Calculated properties

| compound | symmetry | case | functional | result |
|---|---|---|---|---|
| tetragonal NpAu2Si2 | I4/mmm | (001) surface plane, top layer half a plane of Au, then Si | DFT-r2SCAN | displacement of surface gold atoms away from the middle of the slab -0.45 angstrom |
| tetragonal Ba2SeO5 | I4mm | (100) surface plane, top layer 2 O, then Ba2SeO, from the bulk band edges | DFT-r2SCAN | E_vac − E_CBM 3.34 eV |